Simulation summary

- triclinic InClBr₂ in P1, 2D form, 1 ML: PET-MAD-S 1.6+D3(BJ) (machine-learned potential) cleaving energy 0.2 J/m^2
- hexagonal ditungsten trinitride in P6₃/mmc, 2D form, layer count 2: r2SCAN+D3(BJ) cleaving energy 0.6 J/m^2
- orthorhombic CaO₄Cl₂ in Ccce, 2D form, 1 ML: r2SCAN+D3(BJ) cleaving energy 0.3 J/m^2
- monoclinic HfZr₂TiS₈ in Pm, 2D form, 1 ML: HSE06+D3 cleaving energy 0.2 J/m^2
- orthorhombic TaWS₄ in Pmmn, 2D form, layer count 2: r2SCAN+D3(BJ)+SOC cleaving energy 0.5 J/m^2
- Hf2TaS4Se2 in C2/m, sheet, 4 layers: r2SCAN+D3(BJ) cleaving energy 0.4 J/m^2
- monoclinic Zr₂SSeTe₂ in Pm, 2D form, layer count 2: rVV10 cleaving energy 0.4 J/m^2
- triclinic scandium thiophosphate in P1̄, 2D form, layer count 2: PET-OMat-S+D3(BJ) (machine-learned potential) cleaving energy 0.3 J/m^2
- monoclinic PtSSe in Cm, 2D form, 1 ML: rVV10 cleaving energy 0.5 J/m^2
- rhombohedral CaBi₂O₄ in R3̄m, 2D form, 1 ML: r2SCAN+rVV10 cleaving energy 0.3 J/m^2
- triclinic Sn₂SSe₃ in P1̄, 2D form, layer count 2: r2SCAN+D3(BJ) cleaving energy 0.3 J/m^2
- CoSb2O3Br2 in P-1, sheet, 1 layer: rVV10 (remark: not the ground state) cleaving energy 0.3 J/m^2
- ZrV2SnSe8 in C2, sheet, 2 layers: rVV10 cleaving energy 0.4 J/m^2
- orthorhombic chromium thiochloride in Pmmn, 2D form, 1 ML: rVV10 cleaving energy 0.3 J/m^2
- monoclinic CdPSe₂S in C2/m, 2D form, layer count 2: r2SCAN+D3(BJ)-ATM cleaving energy 0.2 J/m^2
- In5Ga3Te4Se4 in Cm, sheet, 2 layers: r2SCAN+D3(BJ) cleaving energy 0.3 J/m^2
- rhombohedral InSnTe in R3̄m, 2D form, 1 ML: rev-vdW-DF2 cleaving energy 0.2 J/m^2
- ZrSnTe4 in Cmc21, sheet, 2 layers: rev-vdW-DF2 cleaving energy 0.4 J/m^2
- ZrSSe in Pmn21, sheet, 2 layers: r2SCAN+D3(BJ)-ATM cleaving energy 0.3 J/m^2
- monoclinic ZrS₂Br₂ in C2/m, 2D form, layer count 2: HSE06+D3 cleaving energy 0.2 J/m^2
- Cu2SnCl6 in R3, sheet, 4 layers: rVV10 cleaving energy 0.3 J/m^2
- monoclinic ZrTiTe₄ in C2/m, 2D form, 1 ML: r2SCAN+D3(BJ) (remark: doubtful: two programs disagree under rev-vdW-DF2) cleaving energy 0.4 J/m^2
- trigonal magnesium diiodide in P3m1, 2D form, layer count 4: HSE06+D3 cleaving energy 0.1 J/m^2
- orthorhombic Sn₂SSe in Pmc2₁, 2D form, layer count 2: r2SCAN+rVV10 cleaving energy 0.5 J/m^2
- hexagonal Ni₂PTe₂ in P6₃/mmc, 2D form, layer count 2: r2SCAN+rVV10 cleaving energy 0.4 J/m^2
- monoclinic PtS₂Cl₂ in C2/m, 2D form, layer count 2: HSE06+D3 cleaving energy 0.2 J/m^2
- monoclinic Hf₂PtS₃Se₃ in Cm, 2D form, layer count 2: HSE06+D3 cleaving energy 0.3 J/m^2
- triclinic YAsS₄ in P1̄, 2D form, 1 ML: HSE06+D3 cleaving energy 0.2 J/m^2
- monoclinic Hf₂SnS₄Se₂ in Cm, 2D form, layer count 2: r2SCAN+D3(BJ) cleaving energy 0.3 J/m^2
- monoclinic Sb₂Te₅ in C2/m, 2D form, layer count 3: rVV10 cleaving energy 0.4 J/m^2
- triclinic NiCO₅ in P1, 2D form, layer count 2: rVV10 cleaving energy 0.3 J/m^2
- Cu2MoSe4 in P-42m, sheet, 1 layer: r2SCAN+rVV10 cleaving energy 0.3 J/m^2